Calculated properties

We ran PBEsol on HSE06 geometries on a complex of titanium at the aluminum position and oxygen at the nitrogen position in 2H-aluminum nitride (charge 0, spin 1, about Cs symmetry, nucleus: Al with 4 N at 1.84 to 1.90 Å, 3.16 Å from the atom with the most spin, mean of 2 alike) and found that its quadrupole coupling eQVzz/h of ²⁷Al is -3.33 MHz and its net spin on the atom (in its Voronoi cell) is 0.011 electrons.
We ran hybrid DFT (HSE06) on Y on Al's site next to a vacancy of Al in α-Al2O3 (space group R-3c) (charge 0, spin 1/2, about C1 symmetry, nucleus: Al with 6 O at 1.82 to 2.00 Å, 1.87 Å from the atom with the most spin) (remark: a lower, rearranged state exists) and found that its quadrupole coupling eQVzz/h of ²⁷Al is -2.60 MHz, its field-gradient asymmetry η is 0.32, its net spin on the atom (in its Voronoi cell) is -0.007 electrons, its net s spin on the atom (in its PAW sphere) is -0.003 electrons, its net p spin on the atom (in its PAW sphere) is -0.005 electrons and its net d spin on the atom (in its PAW sphere) is -0.001 electrons.